{"compound": "anti-Ruddlesden-Popper Ba4Bi2O", "method": "G₀W₀@HSE06", "minimum direct G0W0 band gap (HSE06 starting point) [eV]": 1.52, "Eg^dir − Eg (HSE06+G0W0) [eV]": 0.00}
{"compound": "orthorhombic LiCaAs", "space_group": "Pnma", "system": "start: HSE06", "method": "G₀W₀@HSE06", "minimum direct G0W0 band gap (HSE06 starting point) [eV]": 2.43, "Eg^dir − Eg (HSE06+G0W0) [eV]": 0.05}
{"compound": "Cs3V2O5F4", "space_group": "P1", "system": "start: HSE06", "method": "G₀W₀@HSE06", "minimum direct G0W0 band gap (HSE06 starting point) [eV]": 6.02, "Eg^dir − Eg (HSE06+G0W0) [eV]": 0.00}
{"compound": "cubic LiTaIrIn", "space_group": "F-43m", "system": "start: HSE06", "method": "G₀W₀@HSE06", "minimum direct G0W0 band gap (HSE06 starting point) [eV]": 1.84, "Eg^dir − Eg (HSE06+G0W0) [eV]": 0.58}